{"formula": "junction between KTaO3 and CaxPb1−xSnO3 (x = 0.5) (substrate: KTaO3(001))", "xc": "a dielectric-dependent hybrid with spin–orbit coupling", "remark": "this method failed a lab check: barrier for electrons", "electron barrier from the first layer into the second [eV]": 0.386}
{"formula": "Ge0.9375Sn0.0625/Ge on Ge(001)", "xc": "HSE06 with spin–orbit coupling", "electron barrier from the first layer into the second [eV]": 0.0447, "hole barrier from the first layer into the second [eV]": 0.126, "calculated first layer's gap [eV]": 0.546, "calculated second layer's gap [eV]": 0.716}